Calculated properties

When Pd(Rh) in EuRhAl₄Si₂ (P4/mmm, No. 123) (substituted fraction x = 1/4) is calculated with DFT (PBEsol), the substitution energy is 0.56 eV.
We ran HSE06 hybrid DFT on P substituting for N (next to 6 Ta) in Ta2NbCN2 (P3m1) (1 in 8) and found that its substitution energy is 2.69 eV.